PET-OMat-S (machine-learned potential) run on orthorhombic Co6Mn5Ge in No. 71, [001] axis strained uniaxially by -2% finished: energy relative to the unstrained cell = 3.848 meV/atom, uniaxial stress, positive in tension = -5.264 GPa
WC run on AgAlS2 in P3m1, +1% uniaxial strain along [11-20] finished: energy relative to the unstrained cell = 0.582 meV/atom, uniaxial stress, positive in tension = 0.989 GPa
CHGNet 0.3.0 (machine-learned potential) run on tetragonal Fe4MnV5 in No. 123, (001) plane strained biaxially by +3%, remaining dimensions unchanged finished: energy relative to the unstrained cell = 28.95 meV/atom, mean in-plane stress, positive in tension = 10.92 GPa
MACE-MPA-0 (machine-learned potential) run on TiGa7 in Fm-3m, +0.5% biaxial strain in the (001) plane finished: energy relative to the unstrained cell = 0.263 meV/atom, mean in-plane stress, positive in tension = 0.488 GPa